Calculated properties

Mercury incorporated on the gallium sublattice in Sr₂RuGa₆ [P3̄] (1 out of 18) was studied in AM05, where its density of states within about 0.4 eV of the Fermi level equals 0.460 states/eV per atom.
The (001) surface of Sc2TiO5 [Cmcm] (10.0 Å film) was studied in r2SCAN meta-GGA, where its surface energy equals 1.05 J/m2.
Ti₄FeZn [P4/mmm] was studied in DFT (PBEsol), where its density of states within about 0.2 eV of the Fermi level equals 0.687 states/eV per atom, its shear modulus (Hill average) equals 61.77 GPa, its Young's modulus (Hill average) equals 161.6 GPa, its elastic constant C11 equals 252.1 GPa, its elastic constant C12 equals 77.05 GPa and its elastic constant C13 equals 111.5 GPa.
Gallium incorporated on the silicon sublattice (site 2 of 4) in ordered Si₃.₅Ge₂.₅C [C2] (with 14.3% gallium) was studied in HSE06 hybrid DFT, where its computed gap between filled and empty levels equals 0.000 eV.
Within DFT (PBEsol), a slab cut parallel to the (100) plane of CaZn₂AlSi (t_film ≈ 12 Å, surface ∥ parent {100}_tet, Sr replacing the outermost Ca) is found to have a work function of 3.69 eV.
Within PBEsol+DMFT, Cs₂MnSnTe₄ [Fddd] is found to have a largest lasting moment of a d shell in the paramagnet of 4.763 μB and a largest instantaneous moment of a d shell of 4.789 μB.
The (101) surface of Sc2Rh4Pt2B [I4/mmm] (4.6 Å film) was studied in DFT (PBEsol), where its work function equals 4.88 eV.
Within HSE06 hybrid DFT, the (112̄0) surface of PdNi₂InSb [P3m1] (film thickness 8.4 Å) is found to have a computed band gap of 0.00 eV.
A neutral vacant scandium site (12-fold site) in Sc₅Pd₂Au [I4/mcm] (32-atom cell, μ_i = μ_i(pure element)) was studied in r2SCAN meta-GGA, where its defect formation energy equals 2.13 eV.
The (110) surface of TiNbO4 [I41md] (9.4 Å film) was studied in HSE06 hybrid DFT, where its electron affinity equals 4.17 eV.
A slab cut parallel to the (110) plane of FeSi (thickness of about 14 Å, with substitution of the outermost Fe by Os) was studied in DFT (PBEsol), where its density of states within about 0.2 eV of the Fermi level equals 0.389 states/eV per atom.
Within r2SCAN+D3(BJ), Ca₂SOCl₂ [C2] (remark: doubtful: the cell and its end members may not have kept one structure) is found to have an energy of mixing from CaOCl and CaSCl in the C2/m structure of -41.84 meV/atom.